With HSE06-D3(BJ)//r2SCAN+rVV10, we obtain for the reaction Hf(NMe2)4 → Hf(NMe2)3* + NMe2* (dissociative adsorption) on bare a-HfO2 (cell area 1.19 nm²) (remark: not checked against measurements; one patch of a glass that a learned potential made) a reaction energy relative to the separated reactants of -3.33 eV and a reaction energy (from the separated reactants to the product, at the best site found) of -4.68 eV.